crystal & symmetry & theory & formation energy [eV atom⁻¹] \\
\hline
Nb4C3O2 & P-3m1 & r²SCAN & -1.22 \\
Zr$_2$Nb$_2$Zn & I4/mmm, no. 139 & r²SCAN & -0.12 \\
LiBiHgAl2Te3 & Pmm2 & r2SCANh & -0.50 \\
LiTaCo$_2$ & Fm$\bar{3}$m, no. 225 & r²SCAN & 0.02 \\
Zr$_4$O$_5$F & P$\bar{4}$2m, no. 111 & r²SCAN & -3.21 \\
gadolinium metaborate (GdB$_3$O$_6$) & R$\bar{3}$c, no. 167 & r²SCAN & -2.81 \\
baddeleyite-type niobium oxynitride & P2$_1$/c, no. 14 & r²SCAN & -1.99 \\
CuGaSi$_2$As$_4$ & I$\bar{4}$, no. 82 & HSE06 & -0.21 \\